DFT-r2SCAN run on ScTiN2 (R-3m) finished: mass per unit volume = 4.86 g/cc, E_coh per atom = 6.63 eV per atom, N(E_F) = 0.248 per eV per atom